DFT results

Crystal, Space group, Case, Method, Remark, Defect formation enthalpy ΔH_f [eV]
La2AuGa7, P-4m2, "neutral C interstitial defect, 30-atom cell, from the pure elements", vdW-DF-C09, doubtful: it includes the strain energy of another functional's geometry, 2.48
Y3NiIn3Si2, P31m, "neutral antisite Ni on the In sublattice, 27-atom cell, from the pure elements", DFT-LDA, doubtful: it includes the strain energy of another functional's geometry, 0.46
PtTiNb2S8, P3m1, "neutral O interstitial defect, 36-atom cell, from the pure elements", r2SCAN+D3(BJ), -, -0.31
InGaAsSb, Pmm2, "neutral antisite In on the Ga sublattice (site 3 of 3), 24-atom cell, from the pure elements", DFT-LDA, doubtful: it includes the strain energy of another functional's geometry, -0.01
K3InBr4, I4/mmm, "neutral Br vacancy (next to 1 In and 5 K), 32-atom cell, from the pure elements", r2SCAN+D3(BJ)-ATM, -, 4.23
In2GaAl4P7, Imm2, "neutral antisite Al on the In sublattice, 28-atom cell, from the pure elements", DFT (PBEsol), -, -0.76
ZrNbRu2, P4/mmm, "neutral Nb-on-Zr antisite, 32-atom cell, from the pure elements", DFT (PBEsol), -, 0.93
Nb5Cr4Al, P4/mmm, "neutral Cr vacancy (site 1 of 2), 40-atom cell, from the pure elements", DFT (PBEsol), -, 2.05
Ga5AlAs2Sb4, Pmm2, "neutral Ga-on-Sb antisite (site 4 of 4), 24-atom cell, from the pure elements", DFT (PBEsol), doubtful, 1.19
TiNb15, Pm-3m, "neutral Nb vacancy (site 4 of 4), 32-atom cell, Nb-rich", DFT (PBEsol), -, 2.66
Si2GeSn, Imm2, "neutral Si vacancy (next to 1 Ge, 1 Si and 2 Sn), 32-atom cell, from the pure elements", PET-MAD-S 1.6 (machine-learned potential), -, 1.75
InSiTe3, -, "neutral Te vacancy in a sheet, 30-atom cell, from the pure elements", HSE06 hybrid DFT, doubtful: it includes the strain energy of another functional's geometry, 1.55
Sr5Bi3O, Fmmm, "neutral Sr-on-Bi antisite (site 1 of 3), 36-atom cell, from the pure elements", DFT (PBEsol), -, 3.48
Cd6S2SeTe3, P3m1, "neutral Se-on-Te antisite (site 1 of 3), 36-atom cell, from the pure elements", r2SCAN+rVV10, -, -0.53
TiGa6, P63/mmc, "neutral Ti-on-Ga antisite (site 1 of 2), 28-atom cell, Ga-rich", DFT (PBEsol), -, 1.73
Bi2AsSe, R-3m, "neutral Bi vacancy, 28-atom cell, from the pure elements", DFT (PBEsol), -, 0.08